Computed values

r2SCAN with HSE06 band edges predicts that a substitutional Li impurity at the Mg site in high-pressure clinoenstatite (MgSiO$_3$) (space group C2/c, no. 15) (Wyck. 4e, frac. coords [0, 0.73, 0.25]) (remark: further charges may be stable) has a number of unpaired electrons (q = 0) of 1 and a number of unpaired electrons (q = -1) of 0.00.
r2SCAN with HSE06 band edges predicts that interstitial Se in ordered ZnTe$_{0.2}$Se$_{0.8}$ (space group I-4m2, no. 119) has a number of unpaired electrons (q = +1) of 1 and a number of unpaired electrons (q = 0) of 0.00.
r2SCAN with HSE06 band edges gives a substitutional C impurity at the N site in Sr$_2$CrN$_3$ (space group P-1, no. 2) (2i site at (0.31, 0.92, 0.49)) a number of unpaired electrons (q = +1) of 0.00, a number of unpaired electrons (q = 0) of 1 and a number of unpaired electrons (q = -1) of 0.00.
r2SCAN with HSE06 band edges predicts that Ag on the Ga site in AgGaGeS$_4$ (space group I-4, no. 82) (remark: further charges may be stable) has a number of unpaired electrons (q = +2) of 0.00, a number of unpaired electrons (q = 0) of 2, a number of unpaired electrons (q = -1) of 1 and a number of unpaired electrons (q = -2) of 0.00.
r2SCAN with HSE06 band edges gives S on Zn's site in Zn4BeS5 (space group I-4m2) (site 4e at 0 0 0.41) a number of unpaired electrons (q = +2) of 0.00, a number of unpaired electrons (q = +1) of 1, a number of unpaired electrons (q = 0) of 0.00, a number of unpaired electrons (q = -1) of 1 and a number of unpaired electrons (q = -2) of 0.00.
r2SCAN with HSE06 band edges predicts that S on the Zn site in ordered ZnSe$_{0.25}$S$_{0.75}$ (space group P-43m, no. 215) has a number of unpaired electrons (q = +2) of 0.00, a number of unpaired electrons (q = +1) of 1, a number of unpaired electrons (q = 0) of 0.00, a number of unpaired electrons (q = -1) of 1 and a number of unpaired electrons (q = -2) of 0.00.
r2SCAN with HSE06 band edges gives a substitutional Li impurity at the Zn site in BaZn(CO$_3$)F$_2$ (space group P6$_3$/m, no. 176) (remark: further charges may be stable) a number of unpaired electrons (q = 0) of 1 and a number of unpaired electrons (q = -1) of 0.00.
r2SCAN+rVV10 with HSE06 band edges gives a substitutional Cr impurity at the In site in ordered InAs$_{0.75}$P$_{0.25}$ (space group Pmm2, no. 25) (Wyckoff position 1b at (0, 0.5, 0.02)) a number of unpaired electrons (q = +1) of 2 and a number of unpaired electrons (q = 0) of 3.
r2SCAN with HSE06 band edges gives Mo on V's site in scheelite-type LuVO4 (space group I41/a) (remark: further charges may be stable; Its formation energy is below zero at every Fermi level, so either the crystal takes up this defect in bulk, or a competing phase that would limit it isn't listed) a number of unpaired electrons (q = +1) of 0.00 and a number of unpaired electrons (q = 0) of 1.
r2SCAN with HSE06 band edges predicts that Sn on the Mg site in kesterite-type Cu$_2$MgSnSe$_4$ (remark: further charges may be stable) has a number of unpaired electrons (q = +2) of 0.00, a number of unpaired electrons (q = +1) of 1 and a number of unpaired electrons (q = 0) of 0.00.
r2SCAN with HSE06 band edges predicts that interstitial Lu in Lu$_3$AlO$_6$ (space group Cmc2$_1$, no. 36) has a number of unpaired electrons (q = +3) of 0.00, a number of unpaired electrons (q = +1) of 0.00, a number of unpaired electrons (q = 0) of 1 and a number of unpaired electrons (q = -2) of 1.
r2SCAN with HSE06 band edges gives O on the F site in YOF (space group P2$_1$/c, no. 14) a number of unpaired electrons (q = 0) of 1 and a number of unpaired electrons (q = -1) of 0.00.
r2SCAN with HSE06 band edges gives interstitial O in Al$_4$TiO$_8$ (space group C2/m, no. 12) a number of unpaired electrons (q = +2) of 0.00, a number of unpaired electrons (q = +1) of 1, a number of unpaired electrons (q = 0) of 0.00 and a number of unpaired electrons (q = -2) of 0.00.
r2SCAN with HSE06 band edges predicts that interstitial Zr in HfZrO4 (space group P-4m2) (remark: further charges may be stable) has a number of unpaired electrons (q = +4) of 0.00, a number of unpaired electrons (q = +3) of 1, a number of unpaired electrons (q = +2) of 0.00, a number of unpaired electrons (q = +1) of 1 and a number of unpaired electrons (q = 0) of 0.00.